La<sub>2</sub>NiC<sub>2</sub> in I4/mmm by HSE12 (remark: without LO-TO splitting) → highest zone-center phonon 697 cm-1
YRu2GeAs in I4mm by r²SCAN → formation energy -0.8 eV/atom
AgCuAl2 in I-4m2 by PET-OMat-S (machine-learned potential) → bulk modulus 88 GPa
Mg<sub>2</sub>TeO<sub>5</sub> in Cmcm by r²SCAN+D3(BJ)-ATM (remark: without LO-TO splitting) → highest zone-center phonon 859 cm-1